Calculated properties

Task: estimate the DFT-PBE result for a nanosheet of aluminium trichloride (under an in-plane biaxial strain of +2%).
Answer: electron affinity 2.76 eV

Q: What does DFT-r2SCAN give for a sheet of WSeTe (+4.5% biaxial strain in its plane) (remark: doubtful)?
A: The electron affinity is 3.98 eV.